DFT results

Within r²SCAN, substitutional palladium on the ruthenium site (Pd(Ru)) in L12 NbRu3 (space group No. 221) (sublattice concentration 1/24) is found to have an electronic density of states near the Fermi level (within about 0.4 eV) of 1.005 states/eV per atom. Within HSE06, Sn6SSeTe4 (space group No. 164) is found to have a calculated HOMO-LUMO gap of 0.069 eV. Within CAM-B3LYP, spinel nickel germanate is found to have a calculated largest eigenvalue gap in the neighborhood of the Fermi level of 7.096 eV, a calculated HOMO-LUMO gap of 7.096 eV and a highest spin moment of any atom of 1.739 μ_B. As measured, it has an ordered moment of 2.2 μB (cubic, for Ni, 4.2 K). Within HISS, a (110)-oriented surface of NiCu3 (space group No. 123) (7.1 Å thick layer) is found to have an electronic density of states near the Fermi level (within about 0.2 eV) of 0.294 states/eV per atom. A neutral vacancy on the bromine sublattice (V(Br)) (site 2 of 2) in NaLiSn2Br6 (space group No. 146) (30 atoms per supercell, pure elements as reference) was studied in PBEsol, where its defect formation energy equals 2.91 eV. Within MVS, La3YBi4 (space group No. 65) is found to have an electronic density of states near the Fermi level (within about 0.4 eV) of 0.085 states/eV per atom. The neutral nitrogen self-interstitial (N(i)) in Hf2InN (space group No. 160) (28 atoms per supercell, pure elements as reference) was studied in r2SCAN+D3(BJ)-ATM, where its defect formation energy equals 0.01 eV. Within PBEsol, NaCrSe2 (space group No. 164) is found to have a highest spin moment of any atom of 2.942 μ_B. When NaCrSe2 (R-3m) is measured, the ordered moment is 2.36 μB (for Cr, powder neutron diffraction). Within TM, the (110) surface of HfAu5 (space group C2/m) (14.4 Å film) is found to have a vacuum work function of 4.98 eV. Substitutional hafnium on the niobium site (Hf(Nb)) in NbMo5 (space group No. 12) (sublattice concentration 1/6) was studied in HSE03, where its electronic density of states near the Fermi level (within about 0.4 eV) equals 0.482 states/eV per atom. Within PET-OMat-S (machine-learned potential), Au2In2SnBi (space group No. 160) is found to have a bulk modulus B0 of 58 GPa. A (110) thin film of HfZr2Ag (film thickness ~9 Å) was studied in r²SCAN, where its electronic density of states near the Fermi level (within about 0.2 eV) equals 1.125 states/eV per atom. Within PBEsol, substitutional cobalt on the manganese site (Co(Mn)) in Heusler MnRh2Al (sublattice concentration 1/8) is found to have a substitution energy of 0.82 eV. Within r²SCAN, RbNpCuS3 (space group No. 63) is found to have a net magnetization of 0.50 Bohr magnetons per atom. Within LDA, SrAu2AgZn2 (space group No. 164) (remark: doubtful: it includes the strain energy of another functional's geometry) is found to have a formation energy per atom of -0.36 eV/atom. Li3CeBi2 (space group P-3m1) was studied in HSEsol, where its calculated band gap equals 0.20 eV. Pd9Sn2Bi (space group P4/mmm) was studied in PET-OMAD-S (machine-learned potential), where its C44 equals 57.20 GPa and its VRH Poisson's ratio equals 0.347. A (010)-oriented surface of Pb3SSe2 (space group No. 11) (8.5 Å thick layer) was studied in HSE06, where its calculated direct gap Eg,dir equals 1.909 eV. Within r²SCAN, a (110)-oriented surface of Ba2SrCl6 (space group No. 71) (8.2 Å thick layer) is found to have an EA of 1.38 eV. Rb2K2Ag2AsP (space group No. 6) was studied in r²SCAN, where its enthalpy of mixing ΔH_mix from the P21/m end members RbKAgP and RbKAgAs equals 0.589 meV atom⁻¹. Within r²SCAN, a (010) thin film of CrIrNi (thickness: approx. 8 Å, indexing: ordered cell, substitution: W for outermost Cr) is found to have a vacuum work function of 5.29 eV. The (100) surface of HfNbSn (space group I4/mmm) (4.0 Å film) was studied in PBEsol, where its vacuum work function equals 4.18 eV. Rb2PdSSe (space group No. 44) was studied in PET-OMAD-S (machine-learned potential), where its V/N equals 27.1 Å³/atom. A (110) thin film of Pt4Pd5Zn4 (thickness: approx. 14 Å, indexing: ordered cell, substitution: Ni for outermost Pt) was studied in HSE06, where its calculated band gap equals 0.00 eV.